Simulation summary

compound	system	functional	remark	areal density of O(film)–Ti(electrode) contacts [per nm²]	smallest interatomic separation between film-side O and electrode-side Ti [Å]	average O(film)–Ti(electrode) bond length [Å]	areal density of Zr(film)–Ti(electrode) contacts [per nm²]	smallest interatomic separation between film-side Zr and electrode-side Ti [Å]	average Zr(film)–Ti(electrode) bond length [Å]
MFM capacitor at V = 0 (film: Pca21 ZrO₂ (001), both electrodes: TiN (111) with Ti termination)	8 cation planes thick, rock-salt TiN strained to fit the film, abrupt single-domain model, polarization counted from cubic fluorite, with 1/2 O removed and 1/2 F added for each outermost cation at its top interface, polarized away from the top interface, at the interface that the polarization points toward	r2SCAN+rVV10	not checked against measurements; the film reconstructed here	22.5	2.01	2.15	23.8	2.74	3.24